DFT results

With PBEsol, we obtain for LiAuGa₂ (space group Fm3̄m) (remark: without LO-TO splitting) a highest-frequency Γ mode without LO–TO splitting of 297 1/cm.

Calculations on Ge₅Si₃ (space group P3m1) (under uniaxial strain of -3.6% in the [0001] direction, other dimensions fixed) with PBEsol (remark: without LO-TO splitting) yield a highest-frequency Γ mode without LO–TO splitting of 486 1/cm.

With PBEsol, we obtain for half-Heusler ScNiSb (remark: without LO-TO splitting) a highest-frequency Γ mode without LO–TO splitting of 248 1/cm.

With LDA, we obtain for Lu₂GaAlO₆ (space group C2/m) (remark: without LO-TO splitting) a highest-frequency Γ mode without LO–TO splitting of 792 1/cm.